Simulation summary

Compound & Symmetry & Case & Functional & Remark & Result \\
\hline
Mg5Cu intermetallic & P-62m, hexagonal & (10-10) facet, 13.8 Å film & r²SCAN & - & mean nearest-neighbor separation 2.926 Å; vertical distance between the film's topmost and bottommost nuclei 12.13 Å; closest atom–atom distance 2.866 Å \\
Sc4SnC2Sb & P-6m2, hexagonal & neutral V_{Sb}, 32-atom cell, from the pure elements & LDA & doubtful: it includes the strain energy of another functional's geometry & E_form 1.91 eV \\
Cu3Al intermetallic & P3m1, trigonal & Ga_{Al} (site 1 of 2), 25% Ga & HSE06 & doubtful: the k-mesh, or the interpolation on it, may be too coarse & density of electronic states g(E) within roughly 0.4 eV on either side of the Fermi level 0.261 states/eV per atom \\
Ca3SiO & Imma, orthorhombic & Se_{Si}, 1 in 6 & optPBE-vdW & - & substitution energy -0.68 eV \\